First-principles data

crystal & symmetry & system & functional & remark & result & experimental value \\
\hline
As2 Cd2 Sr1 & P$\bar{3}$m1, no. 164 & +2% uniaxial strain parallel to [1$\bar{1}$00] & GGA-PBEsol & - & mean atomic volume 25.3 Å3/atom & - \\
Mn2PBr & Cm & on the lattice of Mn2PCl & GGA-PBE & - & net magnetization 0.00 μB/atom & - \\
wurtzite AlAs & P6$_3$mc, no. 186 & - & GGA-PBE & - & electron band mass 0.19 mₑ & AlAs (zincblende, F-43m): electron mass 0.35 m_e (X minimum) \\
Mg3Zn4S2Se5 & R3m & - & GGA-PBE & - & formation energy per atom -0.96 eV atom⁻¹ & - \\
SnGeSi2O8 & Cmm2 & -1% biaxial strain in the (001) plane & GGA-PBE & - & harmonic average of the effective mass of holes over crystal directions 1.478 mₑ; total energy per atom referenced to zero strain 2.188 meV/atom; mean in-plane stress (negative in compression) -3.627 GPa & - \\
ordered In$_{0.5}$Ga$_{0.5}$Sb & Ima2, no. 46 & - & GGA-PBEsol & - & configurational energy (P$\bar{4}$m2 ordering taken as zero) 2.819 meV/atom & - \\
Cd1 Ga1 In1 Te4 & P222, no. 16 & - & GGA-PBEsol & without LO-TO splitting & ω$_{max}$(Γ) 208 cm-1 & - \\
Ag2 Br1 F1 & Amm2, no. 38 & - & SevenNet-0 (machine-learned potential) & doubtful: it relaxed to a cell whose proportions differ from the given one's by over 8% & mean atomic volume 20.5 Å3/atom & - \\
Cu3Au-type NbIr$_3$ & - & - & GGA-PBEsol & - & formation energy per atom -0.62 eV atom⁻¹ & - \\
W2S3Te & P-3m1 & P3m1 order with 5% unlike pairs & PBE+D3(BJ) & - & formation energy per atom -0.69 eV atom⁻¹ & - \\
Pb2ZrHfO6 & Pmm2 & -1% biaxial strain in the (001) plane & r²SCAN & - & electron band mass 0.33 mₑ & - \\
rock-salt ScS & Fm-3m & - & revPBE & - & density of electronic states g(E) within roughly 0.2 eV on either side of the Fermi level 0.542 states/eV per atom; mean Fermi speed 7.141 10⁵ m/s & - \\